Simulation summary

Task: estimate the vdW-DF2 result for the (11$\bar{2}$0) surface of HfAuGa (P$\bar{6}$m2) (6.7 Å thick film) (remark: doubtful: it includes the strain energy of another functional's geometry).
Answer: surface energy per unit area 1.07 J m-2

Task: estimate the DFT-r2SCAN result for the (101) surface of SrFe2As2 (I4/mmm) (11.3 Å film) (remark: doubtful: it includes the strain energy of another functional's geometry).
Answer: surface energy per unit area 1.37 J m-2